DFT results

According to HSE06+D3, a 2D form of orthorhombic TlOCl (thallium oxychloride) (space group Pmmn) (2L) has an average nearest-neighbor distance of 2.327 Å, a thickness d from the bottommost to the topmost atom of 14.21 Å and an avg. interlayer spacing of 8.407 Å.